{"compound": "underdense amorphous InGaZnO₄ of density 5.24 g/cm³", "system": "O atom (bonded to 1 In and 3 Zn; 3.43 Å from the defect) at an O vacancy (charge 0; the missing O was bonded to 2 In and 2 Zn; nearest metals In at 1.5 Å, Zn at 2.3 Å, In at 2.3 Å, Zn at 3.3 Å and Ga at 3.4 Å)", "method": "r²SCAN", "remark": "such values missed their lab check; a learned potential made the glass", "quadrupole coupling C_Q of ¹⁷O [MHz]": 3.62, "field-gradient asymmetry η": 0.65}